Simulation summary

sodium molybdenum fluoride NaMoF6 (Fm-3m), (001)-oriented surface, 12.6 Å film by HSE06 hybrid DFT -> largest single-site spin moment (m_max) 0.622 μ_B
Sr2CoReO6 (P21/c) by r2SCAN+rVV10 (remark: not the ground state) -> largest single-site spin moment (m_max) 2.570 μ_B
nickel bismuth oxide NiBiO4 (I41md), (110)-oriented surface, 4.7 Å film by r2SCAN meta-GGA -> largest single-site spin moment (m_max) 0.869 μ_B
vanadium titanium tantalum oxide VTiTaO6 (P42nm) by DFT (PBEsol) -> largest single-site spin moment (m_max) 1.360 μ_B